First-principles data

Q: What does LAK on r²SCAN geometries give for an O atom (neighbours Ga at 1.83 Å (which has 3 O), Ga at 1.90 Å (4 O), In at 2.48 Å (6 O); 3.06 Å from the defect) at an O vacancy holding one H (charge 0; as H on metal; the missing O was bonded to 1 In and 2 Ga; nearest metals Ga at 1.8 Å, Ga at 1.9 Å, In at 2.2 Å, Ga at 3.5 Å and Ga at 3.8 Å) in amorphous In-Ga-Zn oxide (In:Ga:Zn = 2:3:1) (remark: a learned potential made the glass; this form is never the stable one in HSE06)?
A: The s contribution to the local spin moment in the PAW sphere is 0.004 electrons and the on-site p spin magnetisation within the PAW radius is 0.079 electrons.

Q: What does HSE06 on r²SCAN geometries give for a Zn atom (neighbours O at 1.93, 1.98, 1.99 and 2.04 Å; nearest metal Zn at 3.17 Å; 2.86 Å from the defect) at interstitial H (charge 0; as H on metal; nearest metals Zn at 1.7 Å, Zn at 2.4 Å, Ga at 2.6 Å, Zn at 2.9 Å and Ga at 3.0 Å) in amorphous Ga-Zn oxide (Ga:Zn = 1:1) (remark: a learned potential made the glass; this form is never the stable one in HSE06)?
A: The s contribution to the local spin moment in the PAW sphere is -0.001 electrons, the on-site p spin magnetisation within the PAW radius is -0.001 electrons and the nd↑ − nd↓ in the atom's PAW sphere is 0.000 electrons.

Task: estimate the HSE06 on r²SCAN geometries result for a Ga atom (neighbours O at 1.82, 1.83, 1.84 and 1.87 Å; nearest metal Ga at 3.08 Å; 4.81 Å from the defect) at an O vacancy (charge +1; the missing O was bonded to 2 Ga and 1 Zn; nearest metals Ga at 1.8 Å, Zn at 2.0 Å, Ga at 2.7 Å, Ga at 3.2 Å and Ga at 3.7 Å) in amorphous gallium-zinc oxide (5:1 Ga:Zn) (remark: a learned potential made the glass; this form is never the stable one in HSE06).
Answer: s contribution to the local spin moment in the PAW sphere 0.003 electrons, on-site p spin magnetisation within the PAW radius 0.002 electrons and nd↑ − nd↓ in the atom's PAW sphere 0.001 electrons

Task: estimate the HSE06 on r²SCAN geometries result for an H atom (neighbours Zn at 1.64 Å (which has 3 O), Zn at 1.73 Å (3 O); nearest O at 2.65 and 2.77 Å) at an O vacancy holding one H (charge 0; as H on metal; the missing O was bonded to 1 In and 3 Zn; nearest metals Zn at 2.0 Å, Zn at 2.2 Å, Zn at 2.3 Å, In at 2.4 Å and Zn at 2.7 Å) in amorphous indium-zinc oxide (1:2 In:Zn) (remark: a learned potential made the glass; it may ionize in a larger cell; this form is never the stable one in HSE06).
Answer: s contribution to the local spin moment in the PAW sphere 0.006 electrons

Task: estimate the r2SCAN result for an In atom (neighbours O at 2.05, 2.11, 2.13 and 2.19 Å; nearest metal Zn at 2.73 Å; 2.05 Å from the defect) at an O vacancy (charge +1; the missing O was bonded to 2 In and 2 Zn; nearest metals Zn at 2.0 Å, In at 2.0 Å, In at 2.1 Å, Zn at 2.2 Å and Zn at 3.1 Å) in amorphous 5:1:6 indium-gallium-zinc oxide (remark: a learned potential made the glass; it may ionize in a larger cell; this form is never the stable one in HSE06).
Answer: s contribution to the local spin moment in the PAW sphere 0.042 electrons, on-site p spin magnetisation within the PAW radius 0.036 electrons and nd↑ − nd↓ in the atom's PAW sphere 0.012 electrons

Q: What does r2SCAN give for an O atom (neighbours Zn at 1.88 Å (which has 3 O), Zn at 2.02 Å (4 O), In at 2.18 Å (5 O), Zn at 2.19 Å (4 O); 2.6 Å from the defect) at an O vacancy (charge +1; the missing O was bonded to 2 In and 2 Zn; nearest metals In at 2.0 Å, Zn at 2.0 Å, In at 2.5 Å, Zn at 2.6 Å and Zn at 3.5 Å) in amorphous 1:1:2 indium-gallium-zinc oxide (remark: a learned potential made the glass; this form is never the stable one in HSE06)?
A: The s contribution to the local spin moment in the PAW sphere is 0.003 electrons and the on-site p spin magnetisation within the PAW radius is 0.040 electrons.

Q: What does HSE06 on r²SCAN geometries give for an O atom (neighbours Ga at 1.89 Å (which has 3 O), Zn at 2.03 Å (4 O), Ga at 2.10 Å (5 O), In at 2.28 Å (6 O); 2.68 Å from the defect) at an O vacancy (charge +1; the missing O was bonded to 1 In, 1 Ga and 2 Zn; nearest metals Ga at 1.7 Å, In at 2.4 Å, Zn at 2.4 Å, Zn at 2.9 Å and Zn at 3.4 Å) in a-InGaZnO4 model prepared by cooling at 270 K/ps (remark: a learned potential made the glass; the structure isn't a minimum in HSE06; this form is never the stable one in HSE06)?
A: The s contribution to the local spin moment in the PAW sphere is 0.005 electrons and the on-site p spin magnetisation within the PAW radius is 0.045 electrons.

Q: What does r2SCAN give for an In atom (neighbours O at 2.14, 2.15, 2.26 and 2.26 Å; H at 2.23 Å; nearest metal Zn at 3.02 Å; 1.71 Å from the defect) with the most spin in its sphere at an O vacancy holding one H (charge 0; as H on metal; the missing O was bonded to 2 In, 1 Ga and 1 Zn; nearest metals In at 1.7 Å, Zn at 1.9 Å, Ga at 2.5 Å, In at 2.7 Å and Zn at 3.9 Å) in amorphous In-Ga-Zn oxide (In:Ga:Zn = 1:2:1) (remark: a learned potential made the glass; this form is never the stable one in HSE06)?
A: The s contribution to the local spin moment in the PAW sphere is 0.094 electrons, the on-site p spin magnetisation within the PAW radius is 0.057 electrons and the nd↑ − nd↓ in the atom's PAW sphere is 0.005 electrons.

Task: estimate the HSE06 on r²SCAN geometries result for an In atom (neighbours O at 2.06, 2.08, 2.16, 2.18 and 2.25 Å; nearest metal In at 3.09 Å; 2.36 Å from the defect) at an O vacancy (charge +1; the missing O was bonded to 2 In, 1 Ga and 1 Zn; nearest metals Ga at 1.9 Å, In at 2.4 Å, In at 2.5 Å, Zn at 2.5 Å and In at 3.6 Å) in amorphous In-Ga-Zn oxide (In:Ga:Zn = 3:1:1) (remark: a learned potential made the glass; it may ionize in a larger cell; this form is never the stable one in HSE06).
Answer: s contribution to the local spin moment in the PAW sphere 0.012 electrons, on-site p spin magnetisation within the PAW radius 0.007 electrons and nd↑ − nd↓ in the atom's PAW sphere 0.004 electrons

Q: What does LAK on r²SCAN geometries give for a Zn atom (neighbours O at 1.94, 1.98 and 2.00 Å; nearest metal Ga at 2.80 Å; 1.84 Å from the defect) at an O vacancy (charge +1; the missing O was bonded to 1 Ga and 2 Zn; nearest metals Zn at 1.8 Å, Ga at 1.9 Å, Zn at 2.3 Å, Zn at 3.5 Å and Zn at 3.6 Å) in amorphous 1:1:4 indium-gallium-zinc oxide (remark: a learned potential made the glass; this form is never the stable one in HSE06)?
A: The s contribution to the local spin moment in the PAW sphere is 0.039 electrons, the on-site p spin magnetisation within the PAW radius is 0.045 electrons and the nd↑ − nd↓ in the atom's PAW sphere is 0.006 electrons.

Task: estimate the LAK on r²SCAN geometries result for a Zn atom (neighbours O at 1.82 and 1.97 Å; nearest metal Ga at 2.58 Å; 1.52 Å from the defect) with the most spin in its sphere at an O vacancy (charge +1; the missing O was bonded to 1 Ga and 2 Zn; nearest metals Zn at 1.5 Å, Ga at 2.0 Å, Zn at 2.8 Å, Ga at 3.0 Å and Zn at 3.1 Å) in amorphous gallium-zinc oxide (2:1 Ga:Zn) (remark: a learned potential made the glass; this form is never the stable one in HSE06).
Answer: s contribution to the local spin moment in the PAW sphere 0.089 electrons, on-site p spin magnetisation within the PAW radius 0.075 electrons and nd↑ − nd↓ in the atom's PAW sphere 0.014 electrons

Task: estimate the LAK on r²SCAN geometries result for a Zn atom (neighbours O at 1.94, 2.00 and 2.00 Å; nearest metal Zn at 2.84 Å; 1.94 Å from the defect) with the most spin in its sphere at an O vacancy (charge +1; the missing O was bonded to 1 In and 3 Zn; nearest metals Zn at 1.9 Å, Zn at 2.0 Å, Zn at 2.1 Å, In at 2.2 Å and Zn at 3.1 Å) in amorphous indium-zinc oxide (1:3 In:Zn) (remark: a learned potential made the glass; it may ionize in a larger cell; this form is never the stable one in HSE06).
Answer: s contribution to the local spin moment in the PAW sphere 0.064 electrons, on-site p spin magnetisation within the PAW radius 0.059 electrons and nd↑ − nd↓ in the atom's PAW sphere -0.006 electrons